triclinic CaZrSiGeO$_7$ in P1, -0.8% isotropic strain within the (001) plane by hybrid DFT (HSE06) => longest distance from Ca to its first shell of neighbours 2.669 Å, strain normal to the (001) plane 0.667 %
Mn2In3 in P4/m by HISS (remark: not the ground state) => density of states within about 0.2 eV of the Fermi level 0.310 states/eV per atom, spin polarisation near the Fermi level -9.94 %, largest spin moment on one atom 4.598 μB
Ba6MgZn2In3 in Immm by PET-OMat-S (machine-learned potential) => bulk modulus 22 GPa
tetragonal ordered Hf$_{0.25}$Zr$_{0.25}$Ti$_{0.5}$PdCuGa in I$\bar{4}$2m by PET-OMat-S (machine-learned potential) => bulk modulus 141 GPa